compound & symmetry & case & method & remark & result \\
\hline
*Co(CH$_{2}$CHCH$_{2}$)(CO)$_{3}$ → *Co(CH$_{2}$CHCH)(CO)$_{3}$ + *H on the Co/Si-terminated CoSi(100) facet & - & - & optB88-vdW//rev-vdW-DF2 & this method puts whole depositions too far uphill & ΔE$_{r}$ (each adsorbed species calculated separately) -0.21 eV \\
monolayer MoS$_{2}$ with 0.7 O per nm² adsorbed & - & 1.40 nm^2 surface supercell & HSE06//r²SCAN+rVV10 & - & ΔE$_{vac}$ vs. the unmodified surface (referenced to the potential deep in the slab) 0.30 eV \\
the aqueous cleavage of the Si-N bond of Si(NH2)F2-NHSiH3 (a cluster model of silicon nitride) by water & - & 3 further explicit waters, in pure water, an alternative to the lowest path found, associative path & r²SCAN-D4/SMD//B3LYP-D4 & this method missed its lab check; the vibrations don't confirm a saddle; ωB97M-V's Si-N barriers are far below those from measured etch rates & largest free energy barrier at 25 °C measured from the reactants or any preceding minimum 61.2 kJ mol⁻¹ \\
D022 vanadium trialuminide & - & TiAl3 prototype, Pearson symbol tI8 & TASK & not checked against measurements & resistivity–mean free path product for transport along a, constant-λ approximation 108 ×10⁻¹⁶ Ω m²; c-axis ρ₀λ figure of merit in the constant-mean-free-path approximation 69.7 ×10⁻¹⁶ Ω m²; ρλ averaged over directions at constant λ 91.3 ×10⁻¹⁶ Ω m² \\
SrTiO3 & Pm-3m & cubic perovskite structure, in tension along [111], other stresses relaxed & DFT (r2SCAN) & in r2SCAN the structure is unstable, or nearly so, even before it's strained; run without spin, though a magnetic state lies lower at the highest stress & length of the most stretched Sr–O bond at 12.5% tensile strain 2.976 Å; length of the most stretched Sr–O bond at 15% tensile strain 3.021 Å; length of the most stretched Sr–O bond at 17.5% tensile strain 3.067 Å; length of the most stretched Sr–O bond at 20% tensile strain 3.114 Å; length of the most stretched Sr–O bond at 22.5% tensile strain 3.160 Å; length of the most stretched Sr–O bond at 25% tensile strain 3.208 Å \\
TaBr$_{5}$ + SiH$_{4}$ → Ta(SiH$_{3}$)Br$_{4}$ + HBr (silylation, gas phase) & - & - & transition-state theory with Eckart tunneling on ωB97M-V//ωB97X-D3(BJ) & not checked against measurements & log10(k$_{∞}$/cm³ molecule⁻¹ s⁻¹) at 100 °C -31.4; log10(k$_{∞}$/cm³ molecule⁻¹ s⁻¹) at 200 °C -27.4; log10(k$_{∞}$/cm³ molecule⁻¹ s⁻¹) at 300 °C -24.7; log10(k$_{∞}$/cm³ molecule⁻¹ s⁻¹) at 400 °C -22.8 \\
Σ3 (111)[1-10] symmetric tilt CSL boundary in CsCl-type NiAl with Ni substituted by Zr & - & areal solute density 1/0.57 nm⁻² & DFT (PBEsol) & not checked against measurements & segregation energy at the most stable site, relative to a substitutional site in bulk NiAl (negative = favorable segregation) -0.82 eV \\
bixbyite diindium trioxide & Ia-3, cubic & pair made of an O interstitial and an O interstitial, charge-state-specific ground-state geometry & DFT (r2SCAN) & not checked against measurements & relaxation volume ΔV$_{rel}$ of the 0 charge state 16.2 Å3; minimum dE_f/dε over defect orientations for biaxial tensile strain in the (001) plane, charge state 0 -190 meV/%; biaxial strain coefficient of the defect formation energy ((001) plane, tensile positive), highest value over all orientations, charge state 0 -155 meV/%; minimum ∂E$_{form}$/∂ε over orientations, uniaxial tension along [110] with lateral relaxation, charge state 0 -115 meV/%; rate of change of the formation energy with uniaxial-stress tensile strain along [110], q = 0, highest value over orientations -14 meV/% \\